Simulation summary

compound & space group & case & theory & remark & result \\
\hline
Ca-La-Y-Zn compound CaLaYZn & I4/mmm, No. 139 & - & DFT (r2SCAN) & without LO-TO splitting & highest-frequency Γ mode without LO–TO splitting 173 1/cm \\
Na2Li4PSb & Pmm2, No. 25 & - & DFT (PBEsol) & - & V/N 20.1 Å³/atom \\
zinc indium gallium telluride (ZnInGaTe4) & I-4, No. 82 & - & DFT (r2SCAN) & - & directional harmonic mean hole mass ⟨1/mh*⟩⁻¹ 0.259 m_0 \\
Ca-La-Ru-Sn compound CaLaRu2Sn2 & P4mm, No. 99 & +4.5% (001) biaxial strain & HSE12s & - & computed band-gap energy 0.00 eV \\
Ge3Si5 & I-42m, No. 121 & - & DFT (PBEsol) & without LO-TO splitting & highest-frequency Γ mode without LO–TO splitting 471 1/cm \\
Al3GaC2O2 & Fmm2 & -0.8% uniaxial strain along [010] & HISS & - & computed direct gap Eg,dir 2.910 eV; energy difference ΔE with respect to the unstrained lattice 0.580 meV per atom; uniaxial stress σ (positive in tension) -2.058 GPa \\
magnesium molybdenum selenide (MgMoSe4) & P2/c, No. 13 & - & DFT (PBEsol) & without LO-TO splitting & highest-frequency Γ mode without LO–TO splitting 267 1/cm \\
chalcopyrite copper aluminum selenide & I-42d, No. 122 & +2% (100) biaxial strain & SevenNet-0 (machine-learned potential) & - & energy difference ΔE with respect to the unstrained lattice 3.632 meV per atom; direction-averaged in-plane stress σip (positive for tension) 1.298 GPa \\
Sr2SnI6 & C2/m & - & LDA (VWN) & - & computed direct gap Eg,dir 2.437 eV \\
cadmium yttrium oxide (CdY2O4) & Cmcm, No. 63 & - & PBEsol+U & - & computed band-gap energy 2.73 eV \\
ScSbTi4O11 & Cm & - & DFT (r2SCAN) & doubtful & electron band mass 1.50 m_0 \\
Al6N5P & P31m, No. 157 & +2.4% biaxial (0001) strain at constant perpendicular cell length & DD-PBE0 & - & computed band-gap energy 4.20 eV \\
In3Al2P4Sb & R3m, No. 160 & in the In3Al2As4Sb lattice & optB88-vdW & - & computed band-gap energy 0.00 eV \\
Ag2AuTlTiO4 & P-42m, No. 111 & - & DFT (r2SCAN) & without LO-TO splitting & highest-frequency Γ mode without LO–TO splitting 618 1/cm \\
Be2SnGeSb2As2 & C2, No. 5 & - & DFT (PBEsol) & without LO-TO splitting & highest-frequency Γ mode without LO–TO splitting 525 1/cm \\
In5C3N & P6_3mc, No. 186 & - & PET-MAD-S 1.6 (machine-learned potential) & - & softest optical mode frequency at q = 0 (negative if unstable) 32.93 1/cm \\